Computed values

When a (11-20) slab of As2 In3 P1 (#156) (4.3 Å thick film) is calculated with PBE, the average nearest-neighbor distance is 2.570 Å, the geometric slab thickness excluding atomic radii is 2.813 Å and the shortest nearest-neighbor distance is 2.511 Å. When a (100) slab of Co1 Pd1 Si2 (#4) (4.6 Å thick film) is calculated with PBE, the average nearest-neighbor distance is 2.351 Å, the geometric slab thickness excluding atomic radii is 2.990 Å and the shortest nearest-neighbor distance is 2.306 Å. We ran PBE+D3(BJ) on a sheet of 3R-NbSe2 (R3m) (1 layer) and found that its average nearest-neighbor distance is 2.599 Å, its distance between the outermost atomic planes is 3.367 Å and its length of lattice vector a is 3.429 Å. When a (11-20) slab of ordered Ga₀.₅Al₀.₅N (#156) (9.4 Å thick film) is calculated with PBEsol, the average nearest-neighbor distance is 1.865 Å, the geometric slab thickness excluding atomic radii is 7.979 Å and the shortest nearest-neighbor distance is 1.797 Å. We ran PBE on a (111) slab of PbF₂ (lead difluoride) (#225) (10.4 Å thick film) and found that its average nearest-neighbor distance is 2.515 Å, its geometric slab thickness excluding atomic radii is 8.251 Å and its shortest nearest-neighbor distance is 2.501 Å. We ran PBEsol on the (001) surface of W2Mo (I4/mmm) (14.2 Å film) and found that its average nearest-neighbor distance is 2.675 Å, its geometric slab thickness excluding atomic radii is 12.25 Å and its shortest nearest-neighbor distance is 2.617 Å. When a 2D sheet of Bi1 Br6 Sb1 (#146) (1 monolayer) is calculated with PBE+D3(BJ), the average nearest-neighbor distance is 2.838 Å, the distance between the outermost atomic planes is 3.328 Å and the length of lattice vector a is 7.078 Å. We ran PBE on the (11-20) surface of Zn2SSe (P3m1) (7.9 Å film) and found that its average nearest-neighbor distance is 2.335 Å, its geometric slab thickness excluding atomic radii is 6.472 Å and its shortest nearest-neighbor distance is 2.269 Å. We ran r²SCAN+D3(BJ) on a sheet of HfPt3Se4Te4 (P3m1) (2 layers) and found that its average nearest-neighbor distance is 2.598 Å, its distance between the outermost atomic planes is 8.921 Å and its average layer-to-layer distance is 5.924 Å. We ran r2SCAN on a (10-10) slab of wurtzite indium(III) nitride (#186) (9.2 Å thick film) and found that its average nearest-neighbor distance is 2.096 Å, its geometric slab thickness excluding atomic radii is 7.162 Å and its shortest nearest-neighbor distance is 2.042 Å. When the (110) surface of zinc-blende InP (F-43m) (4.2 Å film) is calculated with PBEsol, the average nearest-neighbor distance is 2.482 Å, the geometric slab thickness excluding atomic radii is 2.558 Å and the shortest nearest-neighbor distance is 2.482 Å. We ran PBE on the (0001) surface of α-quartz GeO2 (P3221) (9.6 Å film) and found that its average nearest-neighbor distance is 1.757 Å, its geometric slab thickness excluding atomic radii is 7.150 Å and its shortest nearest-neighbor distance is 1.749 Å. We ran rev-vdW-DF2 on a 2D sheet of Bi1 Ge1 Sb1 Te4 (#10) (1 monolayer) and found that its average nearest-neighbor distance is 3.001 Å, its distance between the outermost atomic planes is 11.03 Å, its length of lattice vector a is 4.299 Å and its b is 7.460 Å. We ran PBEsol on a (110) surface slab of GaP (gallium(III) phosphide) (t ≈ 10 Å, outermost P atoms replaced with As) and found that its average nearest-neighbor distance is 2.348 Å, its distance between the outermost atomic planes is 8.372 Å and its distance from a substituent to the closest unsubstituted atom of the slab is 2.389 Å. When a 2D sheet of monoclinic molybdenum ditelluride (1 monolayer) is calculated with PBE+D3(BJ), the average nearest-neighbor distance is 2.731 Å, the distance between the outermost atomic planes is 4.144 Å, the length of lattice vector a is 3.375 Å and the b is 6.345 Å. When the (110) surface of HfTaNbC3 (I4mm) (9.0 Å film) is calculated with r2SCAN, the average nearest-neighbor distance is 2.163 Å, the geometric slab thickness excluding atomic radii is 6.874 Å and the shortest nearest-neighbor distance is 2.047 Å. When a (111) slab of Hg1 Pt3 (#221) (11.5 Å thick film) is calculated with r2SCAN, the average nearest-neighbor distance is 2.810 Å, the geometric slab thickness excluding atomic radii is 10.06 Å and the shortest nearest-neighbor distance is 2.789 Å. When the (100) surface of Si3CGe2 (I-4m2) (3.6 Å film) is calculated with PBEsol, the average nearest-neighbor distance is 2.087 Å, the geometric slab thickness excluding atomic radii is 5.747 Å and the shortest nearest-neighbor distance is 1.806 Å. We ran PBEsol on a (001) slab of rutile hafnium dioxide (#136) (8.0 Å thick film) and found that its average nearest-neighbor distance is 2.001 Å, its geometric slab thickness excluding atomic radii is 6.393 Å and its shortest nearest-neighbor distance is 1.949 Å. We ran PBE on a (100) slab of Ge2 Ir1 Ni1 (#31) (5.4 Å thick film) and found that its average nearest-neighbor distance is 2.408 Å, its geometric slab thickness excluding atomic radii is 3.582 Å and its shortest nearest-neighbor distance is 2.368 Å. When a (001) slab of SnS₂ (tin(IV) sulfide) (#227) (7.8 Å thick film) is calculated with PBEsol, the average nearest-neighbor distance is 2.512 Å, the geometric slab thickness excluding atomic radii is 5.642 Å and the shortest nearest-neighbor distance is 2.463 Å. When a (010) slab of ordered BiSbS₀.₅Te₂.₅ (#8) (6.4 Å thick film) is calculated with PBEsol, the average nearest-neighbor distance is 2.796 Å, the geometric slab thickness excluding atomic radii is 5.972 Å and the shortest nearest-neighbor distance is 2.483 Å. When a (100) slab of Al1 Ge1 Na1 (#129) (10.4 Å thick film) is calculated with PBEsol, the average nearest-neighbor distance is 2.742 Å, the geometric slab thickness excluding atomic radii is 8.519 Å and the shortest nearest-neighbor distance is 2.487 Å. We ran LDA on a (010) slab of Bi1 S2 Sb3 Te4 (#8) (6.3 Å thick film) (remark: doubtful: the cells may differ in a second way, such as a distortion that only some of them made, so their differences needn't come from the stated change) and found that its average nearest-neighbor distance is 2.698 Å and its geometric slab thickness excluding atomic radii is 5.392 Å. When the (110) surface of NbAs (I41md) (6.1 Å film) is calculated with LDA, the average nearest-neighbor distance is 2.534 Å, the geometric slab thickness excluding atomic radii is 4.970 Å and the shortest nearest-neighbor distance is 2.433 Å. When a (11-20) slab of hexagonal cadmium telluride (9.2 Å thick film) is calculated with r2SCAN, the average nearest-neighbor distance is 2.787 Å, the geometric slab thickness excluding atomic radii is 7.379 Å and the shortest nearest-neighbor distance is 2.768 Å. We ran PBEsol on a (100) slab of As1 Na1 (#19) (5.9 Å thick film) and found that its average nearest-neighbor distance is 2.637 Å, its geometric slab thickness excluding atomic radii is 4.950 Å and its shortest nearest-neighbor distance is 2.335 Å. We ran PBE on a (110) slab of NaC (sodium carbide) (#142) (7.2 Å thick film) and found that its average nearest-neighbor distance is 1.898 Å, its geometric slab thickness excluding atomic radii is 5.741 Å and its shortest nearest-neighbor distance is 1.262 Å. We ran PBEsol on a (110) slab of Al2 Mn1 Mo3 (#99) (8.7 Å thick film) (remark: doubtful) and found that its average nearest-neighbor distance is 2.499 Å, its geometric slab thickness excluding atomic radii is 6.921 Å and its shortest nearest-neighbor distance is 2.300 Å. We ran PBEsol on a (110) slab of Au1 Co1 Mn2 (#123) (6.3 Å thick film) (remark: not the ground state) and found that its average nearest-neighbor distance is 2.506 Å, its geometric slab thickness excluding atomic radii is 4.189 Å and its shortest nearest-neighbor distance is 2.364 Å. When a (100) slab of rutile-type palladium(II) fluoride (#136) (4.8 Å thick film) is calculated with PBEsol, the average nearest-neighbor distance is 2.100 Å, the geometric slab thickness excluding atomic radii is 4.287 Å and the shortest nearest-neighbor distance is 2.084 Å. We ran r2SCAN on the (010) surface of Mg2Zn4S3Te3 (Cm) (18.5 Å film) and found that its average nearest-neighbor distance is 2.414 Å, its geometric slab thickness excluding atomic radii is 17.65 Å and its shortest nearest-neighbor distance is 2.242 Å.